Computed values

Q: What does r2SCAN+rVV10 give for the band of the Si-O stretch of OH bonded to Si (mixed with the motion of the slab's own bonds; bend of OH bonded to Hf and Si; 6 modes per cell) at the reacting site after the step O-H* + Hf(OiPr)4 → O-Hf(OiPr)3* + iPrOH on α-cristobalite SiO2(101) with 4.9 single silanols per nm² (1.6 nm² cell) (remark: such values missed their lab check in r2SCAN+rVV10; the product may have lower forms)?
A: The harmonic wavenumber of the lowest mode in the band is 950 cm-1, the ν̃_harm of the band's highest-wavenumber component is 982 cm-1, the ν̃_harm (E ⊥ surface) is 962 cm-1 and the ω_harm (E ∥ surface) is 968 cm-1.

Q: What does r2SCAN molecular dynamics give for the recoil ejection of MoCl from the surface of Cl-modified Mo(100) (2.5 Cl nm⁻² added to the bare surface) (MoCl kicked as a unit along the outward surface normal, shared ligands included, bound by 9 Mo-Mo and 1 Cl-Mo bonds, Mo 2.12 Å below the topmost atom, 0.79 nm² supercell, T = 0 K, one 8.093 eV recoil trajectory)?
A: The maximum substrate atom displacement at the moment of MoCl escape is 0.28 Å.

Task: estimate the rev-vdW-DF2 result for the band of the rock of CH3 bonded to C (mixed with the C-C stretch of CH3 bonded to C; the 3rd highest in wavenumber of 4 such; 4 modes per cell) at the reacting site after the step N-H* + Mo(NtBu)2(NMe2)2 → N-Mo(NtBu)2(NMe2)* + HNMe2 on β-Si3N4(0001) with 6.0 NH2/nm² and 6.0 NH/nm² (1.5 nm² per periodic cell) (remark: not checked against measurements; the product may have lower forms).
Answer: infrared intensity I⊥ (per cell, field perpendicular to the surface plane) 0.1 km/mol

Q: What does DFT-HSE06 give for Rh on Hf's site in monoclinic HfO2 in P21/c (charge +1, spin 1, about C1 symmetry, nucleus: O with 1 Rh at 2.14 Å and 3 Hf at 2.17 to 2.37 Å, 2.14 Å from the atom with the most spin)?
A: The ¹⁷O HFC principal value Aii (lowest in magnitude) is 0.09 MHz, the intermediate-magnitude principal value of the ¹⁷O hyperfine tensor is 0.98 MHz, the ¹⁷O A-tensor eigenvalue of largest magnitude is -10.0 MHz and the core-polarization contribution to the ¹⁷O isotropic hyperfine coupling constant is 1.99 MHz.

Q: What does ωB97M-V/SMD//B3LYP-D4 give for Al–N bond cleavage in Al(NH2)2(NH3)-NHAl(NH2)2(NH3) (a cluster model of AlN) by F⁻ in aqueous solution (with 3 extra explicit water molecules and 1 M etchant, route where the new group first attaches to the metal) (remark: this method missed its lab check; the metal has fewer neighbors than in many solids, so may react far more easily than its film; the metal may hold too few waters; ωB97M-V's barriers on metals are below measured ones; forms with a further bridge, which can be much lower, were left out)?
A: The gas-phase electronic component of the free-energy barrier at 25 °C is 99.5 kJ/mol, the continuum solvation component of the Gibbs free energy barrier at 25 °C is -24.3 kJ/mol, the ZPE contribution to ΔG‡ at 25 °C is -8.3 kJ/mol, the ΔH_therm contribution to ΔG‡(25 °C) is 2.0 kJ/mol and the entropy term (-TΔS) of the free energy barrier at 25 °C is -5.7 kJ/mol.

Q: What does r2SCAN with half a core hole give for the mean spectrum of 8 random O atoms in amorphous phase of In-Ga-Zn-O with 1:4:1 cation stoichiometry (non-defective cell, melt-quench realization 3, spectrum broadened by 1 eV, photon energies calibrated using the experimental ZnO peak) (remark: not checked against measurements; a learned potential made the glass)?
A: The oxygen K-edge photoabsorption cross section at peak 1 of 2 is 1.05 Mb and the O K-edge XAS intensity at the top of peak 2 of 2 (as a cross section) is 0.94 Mb.

Task: estimate the HSE06-D3(BJ)//r2SCAN+rVV10 with a ωB97M-V cluster correction result for the reaction GeH3* + H* → GeH2* + H2(g) (elimination from an adsorbed fragment; the group's H leaves with the other site's H) at two bonded surface atoms (Ge-GeH3 and Ge-H) on otherwise H-covered Ge(110) (1.36 nm² cell) (remark: not checked against measurements; other bonds change too).
Answer: reverse barrier from the adsorbed products 0.42 eV

Q: What does r2SCAN+rVV10 give for a gain peak (mostly the O-H stretch of hydrogen-bonded OH bonded to two Al; the lower in wavenumber of 2 such) in the infrared difference spectrum (after less before, reacting groups only, field normal to the surface, 20 cm-1 line width) of the step O-H* + SiPh(OMe)3 → O-SiPh(OMe)2* + MeOH on hydroxylated α-Al2O3(0001) (15.3 bridging OH/nm²) (1.4 nm² per periodic cell) (remark: such values missed their lab check in r2SCAN+rVV10; the product may have lower forms)?
A: The ω_harm is 3610 cm-1.

Q: What does DFT-HSE06 give for the Zn_In–V_In complex in cubic indium(III) oxide (on In bonded to 6 O at 2.18 Å on average and In bonded to 6 O at 2.19 Å on average, magnetization 4 μB per cell at charge +2 and 3 μB per cell at charge +1) (remark: the same atoms are lower as another defect; the spin is unsure; such energies were too low in their lab check)?
A: The Eem^vert (e⁻ capture, initial q = +2) is 1.10 eV.

Q: What does DFT-r2SCAN give for a Zn atom (bonded to 4 O; 3.07 Å from the defect) at interstitial H (charge -1; as a hydroxyl; nearest metals Zn at 2.7 Å, In at 2.7 Å, Zn at 2.8 Å, Zn at 3.1 Å and Zn at 3.1 Å) in amorphous In-Zn oxide (In:Zn = 1:2) (remark: such values missed their lab check; a learned potential made the glass; it may ionize in a larger cell; metals trap two of the electrons, and in HSE06 such forms are almost never as stable as charge +1; includes a lasting rearrangement of the glass)?
A: The ⁶⁷Zn NQCC (C_Q) is -27.4 MHz and the quadrupole asymmetry parameter η is 0.87.

Q: What does rev-vdW-DF2 give for H2O(ad) → OH(ad) + H(ad) on Cp/Ru(0001) (Cp precoverage 1.9 × 10¹⁴ cm⁻²) (slab cell with a surface area of 1.59 nm²) (remark: this method missed its lab check on clean surfaces' barriers; the clean surface's cell may differ in width)?
A: The ETS(covered) − ETS(clean), both relative to the gas phase is -0.09 eV.

Q: What does HISS give for the Sb_Si–C_i complex in c-silicon (M_tot = 0 μ_B at q = +1, M_tot = 1 μ_B at q = 0) (remark: such barriers missed their lab check, and real ones can be far lower)?
A: The Marcus barrier for hole capture in charge state 0 is 0.84 eV.